| Formula | Space group | Method | Remark | Formation energy per atom [eV per atom] |
|---|---|---|---|---|
| BaLaNSe | Pca2_1, orthorhombic | r2SCAN+D4 | doubtful: it includes the strain energy of another functional's geometry | -1.89 |